{"compound": "tetragonal LiAlTiSe4", "space_group": "No. 82", "method": "PBEsol", "hole conductivity effective mass (directional harmonic mean) [m₀]": 1.010, "modulus of rigidity (Hill average) [GPa]": 10.04, "VRH Young's modulus [GPa]": 26.04, "C11 [GPa]": 30.08, "C12 [GPa]": 11.18}
{"compound": "tetragonal CsNaBr2", "space_group": "No. 129", "system": "+1.5% biaxial strain in (001), no Poisson relaxation", "method": "N12-SX", "calculated bandgap [eV]": 4.99}
{"compound": "monoclinic AgZnGaS3", "space_group": "No. 8", "system": "+2% biaxial strain in (001), no Poisson relaxation", "method": "HLE17", "remark": "doubtful", "hole conductivity effective mass (directional harmonic mean) [m₀]": 1.422}
{"compound": "rhombohedral HfZrVTe6", "space_group": "No. 146", "method": "r2SCAN+D3(BJ)", "heat of formation [eV per atom]": -0.81}
{"compound": "hexagonal CaMgGe", "space_group": "No. 189", "system": "+2.4% axial strain along [0001] at fixed cross-section", "method": "r2SCAN", "remark": "doubtful: the gap is so narrow that the bands may be crossed or inverted", "calculated lowest direct band-gap energy E_dir [eV]": 0.022}
{"compound": "rhombohedral ZnAl2Se4", "space_group": "No. 166", "method": "r2SCAN+D3(BJ)", "electron band mass [m₀]": 0.38}
{"compound": "rhombohedral Nb6Pd7", "space_group": "No. 166", "method": "HSE06", "cell volume per atom [Å³/atom]": 16.2}
{"compound": "tetragonal Hf2CoIn", "space_group": "No. 123", "system": "opposite spins on successive (110) layers", "method": "r2SCAN", "remark": "doubtful: it includes the strain energy of another functional's geometry", "energy relative to the ferromagnetically initialized state [meV per Co atom]": 30.40}
{"compound": "orthorhombic SrLi2Ag", "space_group": "No. 63", "method": "SOGGA", "remark": "doubtful", "electronic DOS in a window of about ±0.2 eV centered on the Fermi energy [states/eV per atom]": 0.482}
{"compound": "hexagonal LaErNi4Ga2", "space_group": "No. 187", "method": "r2SCAN", "cell volume per atom [Å³/atom]": 17.1}
{"compound": "monoclinic Cd3Zn2Te4Se", "space_group": "No. 8", "method": "optB86b-vdW", "calculated bandgap [eV]": 0.53}
{"compound": "Ba2InBiO6", "space_group": "P4/mmm", "system": "P4/mmm order with 67% unlike pairs", "method": "PBEsol", "total-energy difference E − E(ordered Fm-3m) [meV atom⁻¹]": 14.28}